With PBEsol+D3(BJ), we obtain for rhombohedral BaZnC2O6 [R-3m, No. 166] a minimum optical phonon frequency ω_min at the Γ point (imaginary modes negative) of -83.15 1/cm. With MACE-MPA-0 (machine-learned potential), we obtain for rhombohedral Fe-Ni-Cu compound FeNi2Cu [R3m, No. 160] a minimum optical phonon frequency ω_min at the Γ point (imaginary modes negative) of 82.92 1/cm. Calculations on SiC [P63/mmc] with DFT (PBE) yield a minimum optical phonon frequency ω_min at the Γ point (imaginary modes negative) of 159.7 1/cm. With DFT (PBEsol), we obtain for monoclinic CdSbS2Br [C2/m, No. 12] (uniaxial strain ε = -3% along [100]) a minimum optical phonon frequency ω_min at the Γ point (imaginary modes negative) of 34.52 1/cm, a one-third of the trace of the high-frequency dielectric tensor of 9.288 and a static refractive index n(0) averaged over directions of 3.048.